Crystal & Symmetry & Theory & Mean density of states in a window of roughly ±0.4 eV centred on E$_F$ [states/eV per atom] \\
\hline
Au4ZnGe & Fddd & HSEsol & 0.307 \\